## Cd2MgS2Se (Imm2)
DFT (LDA) results
electron effective mass: 0.14 m₀

## Y4Hf3Zr3O18 (Cm)
DFT-r2SCAN results
remark: doubtful
electron effective mass: 0.98 m₀

## MgBe3Se4 (P-43m), +3% biaxial strain parallel to (001), zero out-of-plane strain
rSCAN results
electron effective mass: 0.43 m₀

## C14H4S12 (P-1), under biaxial strain of -1% in the (001) plane
mTASK results
electron effective mass: 2.54 m₀

## CaTi2O5 (P-1), lattice fixed to that of CaGe2O5
DFT-HSE06 results
electron effective mass: 1.20 m₀

## alpha-UH2O4, under biaxial strain of +2% in the (100) plane
DFT-r2SCAN results
electron effective mass: 4.52 m₀

## C10H12N2 (P2_1/c)
HSE06+D3(BJ) results
electron effective mass: 1.36 m₀

## C16H12O2Se9 (P-1), lattice fixed to that of C16H12O2S9
HSE06+D3(BJ) results
electron effective mass: 6.19 m₀

## MnCl2 (P4/nbm)
LMBJ results
remark: doubtful
electron effective mass: 4.10 m₀

## MoSeTe (Cm), under biaxial strain of -1% in the (100) plane
DFT (LDA) results
remark: doubtful
electron effective mass: 0.49 m₀

## Ag2FeCuP2O8 (P-4)
DFT-HSE06 results
remark: doubtful: it relaxed to a cell whose proportions differ from the given one's by over 8%
electron effective mass: 4.11 m₀

## NaLiZnO2 (P3m1), uniaxial strain ∥ [0001]: -3.6%
DFT (LDA) results
electron effective mass: 0.29 m₀

## InGaB2As4 (Cm)
r2SCAN-L results
electron effective mass: 0.19 m₀

## Cd3Zn3Se5Te (P3m1), under biaxial strain of +1.6% in the (0001) plane
LDA+U results
electron effective mass: 0.07 m₀

## Ag2CdGeS3Te (Pc)
DFT-r2SCAN results
electron effective mass: 0.15 m₀

## Rb3NbO4 (I-42m), +4.5% biaxial strain in the (100) plane
SCAN+rVV10 results
electron effective mass: 0.60 m₀